{"formula": "CCC adsorbed on Ru(0001)", "xc": "rev-vdW-DF2", "closest C(ads)–Ru(surf) contact [Å]": 2.06, "C–C bond length in the adsorbate [Å]": 1.38}
{"formula": "Fe", "sg": "Im-3m", "case": "in shear on (110) along [1-11], other stresses relaxed", "xc": "GGA-PBEsol", "remark": "not checked against measurements; functionals differ widely for this metal", "engineering shear strain at peak shear stress [%]": 17.5}